Calculated properties

HSE06+BSE gives a free-standing 2D crystal of monoclinic Bi₂SSeI₂ (Pm, monoclinic) (1L) a binding energy of the lowest zero-momentum exciton of 0.782 eV and a lowest dipole-allowed exciton energy of 2.123 eV.
HSE06+BSE predicts that a free-standing 2D crystal of rhombohedral CaMgP₂Se₆ (R3, rhombohedral) (1L) has a binding energy of the lowest zero-momentum exciton of 0.943 eV and a lowest dipole-allowed exciton energy of 2.622 eV.